Computed values

LDA predicts that Ag2CuPSe4 (space group I-4) (remark: doubtful: the gap is so narrow that the bands may be crossed or inverted) has a calculated VBM–CBM gap of 0.09 eV. AM05 predicts that MgSiF6 (space group R-3) has a C12 of -47.75 GPa. HSE06 predicts that L12 TaRh3 (space group Pm-3m) (+6.75% shear strain between [110] and [001]) has a minimum optical phonon frequency ω_min at the Γ point (imaginary modes negative) of 96.51 cm-1. WC predicts that AuRbO2 (space group Cmcm) has an enthalpy of formation of -0.75 eV atom⁻¹. PBEsol gives RaLi2GeSe4 (space group I-42m) a mean atomic volume of 25.9 Å³ per atom. HSE06 gives In2SbGaAlAs5 (space group Cm) (+4.5% uniaxial strain along [001], other dimensions held) a calculated VBM–CBM gap of 0.63 eV. CHGNet 0.3.0 (machine-learned potential) predicts that BaSi6N8O (space group Imm2) (-1.2% biaxial strain in the (001) plane) has a ΔE vs. the undeformed cell of 3.445 meV atom⁻¹ and an average in-plane normal stress (+ tensile, − compressive) of -3.848 GPa. LDA predicts that NaGaS2 (space group P-3m1) has a directionally averaged hole effective mass (harmonic mean) of 0.560 m_0. PBEsol+SOC gives InScEr2O (space group P4/mmm) an electronic DOS in a window of about ±0.2 eV centered on the Fermi energy of 2.618 states/eV per atom, a largest atomic spin magnetic moment of 2.284 Bohr magnetons and a largest absolute orbital contribution to an atom's magnetic moment of 3.437 Bohr magnetons. BLYP predicts that Ir3Ru (space group Pm-3m) has an electronic DOS in a window of about ±0.4 eV centered on the Fermi energy of 1.080 states/eV per atom. r2SCAN gives GaZn2Ag4Mg (space group P4/mmm) an enthalpy of formation of -0.05 eV atom⁻¹. PBEsol gives HgNaFrS2 (space group I-4m2) (remark: doubtful) an ε(0) of 15.6. PBEsol predicts that NiTaSi (space group F-43m) (+2% biaxial strain in the (001) plane) has a basal-plane resistivity scaling figure of merit (ρ0λ) of 9.401 10⁻¹⁶ Ω m², a c-axis resistivity–mean free path product of 9.274 10⁻¹⁶ Ω m², a ΔE vs. the undeformed cell of 10.48 meV atom⁻¹ and an average in-plane normal stress (+ tensile, − compressive) of 5.644 GPa. r2SCAN gives Rb2NaTlI4 (space group P2/m) a directionally averaged hole effective mass (harmonic mean) of 1.248 m_0. PBEsol0 gives Al2Ga2InAs5 (space group I-4m2) a calculated direct band gap of 2.133 eV. r2SCAN+SOC gives BaYLiAg (space group I4/mmm) an electronic DOS in a window of about ±0.4 eV centered on the Fermi energy of 0.917 states/eV per atom and an energy of mixing ΔE_mix (reference states: BaYAg2 and BaYLi2, both in space group P4/mmm) of -18.33 meV atom⁻¹.